Simulation summary

orthorhombic NbP₂S₈ in Cmce was studied in r2SCAN+rVV10, where its layer thickness between outermost atomic planes equals 4.09 Å, its centre-to-centre layer separation in the crystal equals 4.79 Å and its shortest interlayer contact equals 3.55 Å.
A nitrogen vacancy (V_{N}) in zinc-blende gallium mononitride was studied in r2SCAN with HSE06 band edges, where its triple donor level (3+/2+) above Ev equals 0.14 eV, its triple donor level (3+/2+) below Ec equals 2.87 eV, its double donor level (2+/+) above Ev equals 0.29 eV, its double donor level (2+/+) below Ec equals 2.71 eV, its donor level (+/0) above Ev equals 2.82 eV and its donor ionization energy (+/0) equals 0.18 eV.
Within r2SCAN+rVV10 with HSE06 band edges, an antimony vacancy (V_{Sb}) in rhombohedral AlSbTeZn in R3m (remark: further charges may be stable) is found to have an emission FWHM at 300 K for hole capture in charge state -3 of 0.23 eV.
A sulfur interstitial (Sᵢ) in cubic stannic sulfide in Fd3̄m was studied in r2SCAN with HSE06 band edges (remark: further charges may be stable), where its number of singly occupied orbitals in the +4 charge state equals 0.00, its number of singly occupied orbitals in the +3 charge state equals 1, its number of singly occupied orbitals in the +2 charge state equals 0.00, its number of singly occupied orbitals in the +1 charge state equals 1 and its number of singly occupied orbitals in the 0 charge state equals 0.00.
Within r2SCAN+rVV10 with HSE06 band edges, a substitutional fluorine impurity at the sulfur site (F_{S}) in monoclinic S₃SeSi₂ in Cm (site 2a at 0.12 0 0.91, in the growth that favours it most) is found to have a formation energy in the +1 charge state with the Fermi level at the valence band maximum of 0.44 eV, a formation energy in the 0 charge state with the Fermi level at the valence band maximum of 1.77 eV and a formation energy in the -1 charge state with the Fermi level at the valence band maximum of 4.13 eV.
A substitutional selenium impurity at the phosphorus site (Se_{P}) in triclinic BaP₈ in P1̄ (site 2i at 0.1 0.38 0.67) was studied in r2SCAN with HSE06 band edges, where its number of singly occupied orbitals in the +1 charge state equals 0.00, its number of singly occupied orbitals in the 0 charge state equals 1 and its number of singly occupied orbitals in the -1 charge state equals 0.00.
Within r2SCAN+U, CoPO4 in Pnma is found to have a nearest-neighbour P–O distance of 1.53 Å and a nearest-neighbour Co–O distance of 1.85 Å.
monoclinic BaF₂O₅TeW in P2₁/c was studied in r2SCAN with HSE06 band edges, where its n-type pinning energy below the conduction band minimum equals 1.11 eV.
the (110) monoclinic Ba₂F₈Ru surface in C2/m (outermost layer F, subsurface Ba) was studied in r²SCAN, where its magnetic moment within the atomic spheres of the uppermost Ru atoms equals 1.14 μB.
Within r²SCAN, a neutral V vacancy in sulvanite Cu3VS4 in P-43m (V-rich) is found to have a defect formation energy (no ionic relaxation) of 6.56 eV and a ΔM_tot of 1 μB.
Within r2SCAN+rVV10, the (010) surface of Y6IrI10 in P-1 (ending in I over I and Y) is found to have a mean in-plane tensile surface stress of 0.0 N/m.
A sulfur vacancy (V_{S}) in orthorhombic CdCu₂S₂SiTe₂ in Fmm2 (in the growth that favours it most) was studied in r2SCAN with HSE06 band edges (remark: further charges may be stable), where its formation energy in the 0 charge state with the Fermi level at the valence band maximum equals 1.57 eV.